Within r2SCAN+rVV10, an F atom (bonded to Hf; one of 2 alike) of intact adsorbed HfF4 on clean Co(0001) (at a coverage of 1.19/nm²) is found to have a length of the F–Hf bond of 1.88 Å and a vertical offset Δz from the highest non-H atom of the pre-adsorption surface of 3.6 Å. An F atom (bonded to Hf; one of 4 alike) of intact adsorbed HfF4 on amorphous SiO2 with 4.1 F per nm² (coverage 0.69 per nm²) was studied in r2SCAN+rVV10 (remark: one small patch, and a learned potential made the glass; the surface is metastable, as it has a lower form), where its length of the F–Hf bond equals 1.93 Å and its vertical offset Δz from the highest non-H atom of the pre-adsorption surface equals -1.7 Å.